According to r²SCAN+rVV10, one F guest atom on suspended monolayer graphene with a V_2 vacancy in which the 4 rim carbons are replaced by O (at the transition state for permeation) has a max. harmonic vib. freq. of the guest (frozen host) of 406 cm-1, a frozen-sheet ν̃_harm of the 2nd highest guest mode of 365 cm-1 and a guest-only harmonic frequency, 3rd highest mode (sheet fixed, imaginary shown negative) of -237 cm-1.